Calculated properties

compound	system	method	remark	BE(Nb 3d5/2) relative to the Fermi edge with single-line experimental calibration [eV]
pristine NiAl(110)	Nb atom (bonded to 5 Cl, and to Ni of the surface) of intact adsorbed NbCl5, surface coverage 1.08 nm⁻²	RPBE ΔSCF on r2SCAN+rVV10 geometries	its lab check passed, but had no case like this; its calibration, in a metal, may not carry over; about the mean of a spin-split line; less sure for a transition metal in a compound	204.04